First-principles data

Q: What does PBEsol (partly with r2SCAN force constants) + T-matrix and Boltzmann transport give for zinc incorporated on the silicon sublattice (Zn(Si)) in 4H-SiC (4H, Si(h) site, neutral charge state, 2 unpaired electrons, defect concentration 1×10²⁰ cm⁻³) (remark: the same calculation in r2SCAN missed its lab check; leaves out scattering by the defect's spin or reorientation; rough, as its electronic state depends on the k-points; sensitive to a small gap between the defect's levels)?
A: The mean phonon-defect scattering rate (2 THz) is 0.63 ns⁻¹, the mean phonon-defect scattering rate (3 THz) is 4.9 ns⁻¹, the mean phonon-defect scattering rate (4 THz) is 61 ns⁻¹, the mean phonon-defect scattering rate (6 THz) is 130 ns⁻¹, the mean phonon-defect scattering rate (8 THz) is 97 ns⁻¹ and the mean phonon-defect scattering rate (12 THz) is 140 ns⁻¹.

Q: What does DFT-r2SCAN give for polar orthorhombic (Pca21) HfO2 with Lu on 3.12% of the cation sites and Ta on 3.12% of the cation sites (no applied stress, Hf30LuTaO64 quasirandom supercell (one configuration), homogeneous reversal via polar-spacer layer interchange) (remark: not checked against measurements; another path to the same state is lower)?
A: The switching barrier is 59.7 meV per formula unit.

Task: estimate the DFT-r2SCAN result for an O atom (bonded to 2 Ga and 1 Zn; 2.90 Å from the defect) at an O vacancy (charge 0; the missing O was bonded to 1 In, 2 Ga and 1 Zn; nearest metals Ga at 1.6 Å, In at 2.1 Å, Ga at 2.2 Å, Zn at 2.5 Å and Ga at 2.9 Å) in low-density a-InGaZnO4 model with ρ = 4.75 g·cm⁻³ (remark: not checked against measurements; a learned potential made the glass; with the core hole its sign may differ).
Answer: initial-state O 1s binding-energy shift (relative to its element's mean in the defect-free film) -0.32 eV and initial-state O 1s binding-energy shift (relative to the same atom without the defect) 0.00 eV

Q: What does RPBE give for cubic Ir (Fm-3m, cubic) (stretched along [100] with all other stress components relaxed to a constant 2 GPa hydrostatic tension, stress and strain in excess of their hydrostatic values) (remark: past the first instability in r2SCAN)?
A: The true tensile stress (at 27.5% tensile strain) is 43.3 GPa and the true tensile stress (at 30% tensile strain) is 42.5 GPa.

Task: estimate the PBEsol ΔSCF on r2SCAN+rVV10 geometries result for a C atom (bonded to 3 H and Si; C-Si 1.87 Å) of intact adsorbed SiMe2(NMe2)2 on clean AlN(10-10) surface (surface coverage 1.08 nm⁻²) (remark: its lab check passed, but had no case like this; at best metastable, as a reacted form is lower).
Answer: core-level C 1s binding energy (from the vacuum level of the adsorbate-free surface, calibrated to one measured line) 290.76 eV

Task: estimate the r2SCAN molecular dynamics result for the recoil ejection of F from the surface of F/SiO2(101) (α-cristobalite, F coverage 4.9 nm⁻²) (kick 25° from the outward normal at a random open azimuth to the F atom, which has 1 F-Si bond to the surface and is outermost, 1.63 nm² cell at 0 K) (remark: not checked against measurements).
Answer: outward kinetic energy left to the F once it has escaped (estimated after a recoil of 8.116 eV) 0.03 eV and outward kinetic energy left to the F once it has escaped (estimated after a recoil of 11.24 eV) 3.05 eV

Q: What does DFT-PBEsol give for hexagonal NiMoP (P-62m, hexagonal) (at the r2SCAN equilibrium geometry)?
A: The product ρλ of resistivity and mean free path (constant mean free path, along a) is 16.0 ×10⁻¹⁶ Ω m², the product ρλ of resistivity and mean free path (constant mean free path, along c) is 16.8 ×10⁻¹⁶ Ω m² and the product ρλ of resistivity and mean free path (constant mean free path, from the conductivity's mean over directions) is 16.2 ×10⁻¹⁶ Ω m².

Task: estimate the rev-vdW-DF2//r2SCAN+rVV10 result for the reaction O-H* + SiMe2(NMe2)2 → O-SiMe2(NMe2)* + HNMe2 (SiMe2(NMe2)2 = bis(dimethylamino)dimethylsilane) on amorphous MoO3 with 4.1 × 10¹⁴ OH/cm² (model of Mo native oxide) (slab cell with a surface area of 1.46 nm²) (remark: not checked against measurements; one patch of a glass that a learned potential made).
Answer: reaction energy (from the separated reactants to the separated products) -1.09 eV

Task: estimate the r2SCAN+rVV10 result for the reaction Si-N + NH3 → Si-NH2 + H-N of one molecule with one Si-N bond in amorphous phase of Si2N2O (in the activated complex formed at one typical 1.72 Å bond, where the attacked Si has 4 N ligands and the departing N binds 3 Si at 118° and 128° to that bond) (remark: a learned potential made the glass; the attacked bond doesn't fully break).
Answer: Bader charge of the attacked Si 3.12 e, Bader charge of the leaving N -2.15 e, Bader charge of the molecule's N -1.57 e and Bader charge of the transferred H 0.47 e

Task: estimate the DFT-r2SCAN result for a single layer of SnS-type GeS (strained by +2% along armchair and clamped along zigzag, atoms relaxed from a polar structure) (remark: not checked against measurements).
Answer: lattice constant along the armchair axis 4.784 Å, lattice constant along the zigzag axis 3.535 Å, thickness between its outer atomic planes 2.60 Å, polar displacement of the metals along the armchair axis 0.787 Å, in-plane 2D polarization 563 pC/m and effective charge of a metal atom over its polar displacement 3.8 e

Q: What does DFT-r2SCAN give for an O atom (bonded to 2 In and 2 Zn; 2.41 Å from the defect) at interstitial H (charge -1; as H on metal; nearest metals Zn at 1.6 Å, Zn at 1.9 Å, Zn at 2.1 Å, Zn at 2.3 Å and Zn at 3.0 Å) in amorphous multicomponent oxide with In, Ga and Zn cations in a mole ratio of 2:1:3 (remark: such values missed their lab check; a learned potential made the glass; usually not the lowest form at this charge; the sign means little, as η is near 1)?
A: The quadrupole coupling C_Q of ¹⁷O is -3.08 MHz and the field-gradient asymmetry η is 0.93.

Task: estimate the DFT-PBEsol result for a 2-atom In cluster on the bare MgO(100) surface (most stable configuration found, no reaction with the surface) (remark: the same calculation in r2SCAN+rVV10 missed its lab check).
Answer: binding energy per atom against isolated adatoms (positive if bound) 0.67 eV, energy to detach one atom as an isolated adatom 1.33 eV and binding energy per atom against free atoms (positive if bound) 1.43 eV

Q: What does r2SCAN + Landauer transport give for O at the asymmetric 35.4° grain boundary (1 -4 1)/(-11 -4 5) (Σ27) in bcc Mo (lowest-energy structure located, 3.17 solutes per nm²) (remark: this method missed its lab check on pure metals' clean boundaries; the solute changed the boundary's structure)?
A: The specific resistance added to the clean boundary's is 0.126 fΩ m², the specific resistance is 1.07 fΩ m², the mean electron reflection probability (incident from the (1 -4 1) grain) is 57.0 %, the mean electron reflection probability (incident from the (-11 -4 5) grain) is 56.3 % and the Landauer conductance per area is 0.5289 ×10¹⁵ S/m².

Q: What does DFT-PBEsol give for m-HfO2 (space group P21/c) with substitutional La at 6.25% and Gd at 6.25% of cation sites plus charge-compensating vacancies at 3.12% of O sites (unstressed, disorder represented by a single Hf28La2Gd2O62 quasirandom cell) (remark: not checked against measurements)?
A: The shortest edge of the pseudocubic cell is 5.144 Å, the middle edge of the pseudocubic cell is 5.222 Å and the longest edge of the pseudocubic cell is 5.304 Å.

Q: What does HSE06-D3(BJ)//r2SCAN+rVV10 give for the reaction [C6H5N]H* + Ru(EtCp)2 → [C6H5N]Ru(EtCp)* + EtCpH (Ru(EtCp)2 = bis(ethylcyclopentadienyl)ruthenium) at a full inhibitor layer of aniline (bound by aniline + OH* → C6H6N* + H2O; 2.7 per nm²) on amorphous TiO2 with 4.1 OH per nm² (1.46 nm² cell) (remark: not checked against measurements; one patch of a glass that a learned potential made; the separated products may be too high)?
A: The reaction energy (from the separated reactants to the separated products) is 1.47 eV.

Q: What does scalar-relativistic LDA give for a pair of neutral Cl and Kr atoms in vacuum (pair energy minus the sum of the isolated-atom energies, lowest state found) (remark: not checked against measurements)?
A: The interaction energy (0.5 Å apart) is 1193.8 eV, the interaction energy (0.6 Å apart) is 671.5 eV, the interaction energy (0.7 Å apart) is 414.3 eV, the interaction energy (0.8 Å apart) is 271.7 eV, the interaction energy (0.9 Å apart) is 182.1 eV and the interaction energy (1 Å apart) is 121.9 eV.

Q: What does rev-vdW-DF2 give for Ti(cyclo[CCHCHCHCH])(N(CH3)2)3 adsorbed on Si-terminated C54-TiSi2(111) (remark: the surface itself rearranges)?
A: The shortest bond from adsorbate Ti to surface Si is 3.12 Å, the shortest bond from adsorbate N to surface Si is 1.97 Å, the shortest bond from adsorbate C to surface Si is 1.96 Å, the shortest bond from adsorbate C to surface Ti is 2.42 Å, the longest Ti-N bond length within the adsorbate is 2.18 Å and the longest C-N bond length within the adsorbate is 1.48 Å.

Q: What does r2SCAN+rVV10 give for a pseudomorphic Ti overlayer on W(100)?
A: The biaxial misfit strain (positive if stretched) (against bcc (100) at the same volume per atom) is -2.7 %.

Task: estimate the r2SCAN+rVV10 result for Sc-substituted m-phase ZrO2 (P21/c) with a Sc cation fraction of 6.25% and a compensating O-vacancy fraction of 1.56% (epitaxially strained to the (001) plane of the polar phase at +1% biaxial strain, in its own lowest-energy orientation, single Zr30Sc2O63 SQS) (remark: not checked against measurements).
Answer: shortest edge of the pseudocubic cell 5.111 Å, middle edge of the pseudocubic cell 5.246 Å and longest edge of the pseudocubic cell 5.313 Å

Task: estimate the DFT-PBEsol result for o-ZrO2 (Pca2₁, polar) ((001) film, biaxial strain ε = +2%, uniform switching, spacer layer becoming polar and polar layer becoming spacer) (remark: not checked against measurements).
Answer: spontaneous polarization (half the charge switched along c) 46.5 μC/cm²

Q: What does rev-vdW-DF2 give for atomic P on the Ni-terminated δ-Ni2Si(100) surface (axes b < a < c, 1.9 P atoms/nm², most stable site)?
A: The largest displacement of a host atom is 0.80 Å and the strain energy of the host lattice is 0.86 eV.

Task: estimate the DD-RSH-CAM result for tin incorporated on the tungsten sublattice (Sn(W)) in 2H-WS2 (remark: a lower state may be missing).
Answer: transition level above valence band (0/-1) 0.41 eV and transition level below conduction band (0/-1) 1.21 eV

Q: What does ωB97M-V//r2SCAN+rVV10 give for the reaction [C6H4N3]* + Hf(NMe2)4 → NMe2* + [C6H4N3]Hf(NMe2)3 (Hf(NMe2)4 = tetrakis(dimethylamido)hafnium) at a full inhibitor layer of benzotriazole (bound by benzotriazole + NH2* → C6H4N3* + NH3; 3.4 per nm²), less one molecule per cell, on amorphous Si3N4 with 4.3 NH2 and 4.3 NH per nm² (1.16 nm² cell) (remark: not checked against measurements; from a constrained structure, not a true saddle; its edge-sharing tetrahedra may be unusually reactive; one patch of a glass that a learned potential made; the slab has a lower form; the top may be a constrained point on the way into the layer)?
A: The transition-state energy (relative to the separated reactants) is 0.45 eV.

Task: estimate the RPBE on rescaled r2SCAN geometries result for one H atom captured by the N monovacancy in hexagonal NbN (P-6m2, hexagonal) (H with 6 Nb and 2 N neighbors) (remark: not checked against measurements).
Answer: binding energy of interstitial H to the vacancy (positive if they attract, without zero-point energy) 0.53 eV and binding energy of interstitial H to the vacancy (positive if they attract, with zero-point energy from r2SCAN) 0.69 eV